PBEsol run on anatase-type TiO₂ containing 1 oxygen vacancy and 2 Ti-site Bi for every 16 formula units, lowest-energy arrangement identified, zero stress, space group P1̄, ideal anatase setting with a ≤ b, monodomain, clamped (constant-strain) response at 0 K (remark: the same calculation in r2SCAN+rVV10 missed its lab check; the anatase cell is partly reconstructed) finished: b-axis large-signal dielectric constant κ for a ±1 MV/cm field swing = 48.2, induced dielectric polarization P_ind (E ∥ b, 1 MV/cm) = 4.18 μC/cm², W_st (1 MV/cm, E ∥ b) = 2.10 J/cm³
PBEsol run on anatase TiO2 with 2 Al for Ti and 1 O vacancy in 12 formula units, one quasi-random cell, stress-free, space group P1, the ideal anatase cell's axes a ≤ b, single domain at 0 K and fixed strain (remark: the same calculation in r2SCAN+rVV10 missed its lab check) finished: b-axis large-signal dielectric constant κ for a ±1 MV/cm field swing = 44.1, induced polarization ΔP_b at 1 MV/cm (E ∥ b, polarity with the weaker response) = 3.80 μC/cm², volumetric capacitive energy density at 1 MV cm⁻¹ along b, for the field sign giving the smaller induced polarization = 1.88 J/cm³, electric-field-induced polarisation under 1 MV/cm in the more polarisable sense of the b axis = 3.82 μC/cm², charged energy density for a b-axis field of 1 MV/cm with the dielectrically softer polarity = 1.89 J/cm³
PBEsol run on rutile-type TiO₂, (110) film strained 50% of the way to the lattice of IrO2, space group Cmm2, the ideal rutile cell's axes a ≤ b, single domain at 0 K and fixed strain (remark: the same calculation in r2SCAN+rVV10 missed its lab check; the cell is polar, so this may be a frozen ferroelectric's response; undoped rutile TiO2 comes out much too soft) finished: out-of-plane dielectric constant between fields of ±1 MV/cm = 147, induced out-of-plane polarisation at a field of 1 MV/cm = 12.96 μC/cm², energy density ∫E dP on charging to 1 MV/cm along the surface normal = 6.48 J/cm³
PBEsol run on rutile TiO2 with 1 Si for Ti in 8 formula units, (001) film at 0% biaxial strain, space group C2/m, the ideal rutile cell's axes a ≤ b, single domain at 0 K and fixed strain (remark: the same calculation in r2SCAN+rVV10 missed its lab check; undoped rutile TiO2 comes out much too soft) finished: out-of-plane dielectric constant between fields of ±1 MV/cm = 137, induced out-of-plane polarisation at a field of 1 MV/cm = 12.04 μC/cm², energy density ∫E dP on charging to 1 MV/cm along the surface normal = 5.73 J/cm³